First-principles data

[r2SCAN with semicore states] amorphous InGaZnO4 of low density (5.24 g/cm³), O atom (bonded to 1 In, 1 Ga and 2 Zn at 1.89 to 2.21 Å), defect-free, quenched sample 1 (remark: such values missed their lab check; a learned potential made the glass; the sign means little, as η is near 1): ¹⁷O quadrupole coupling constant (C_Q) = 1.75 MHz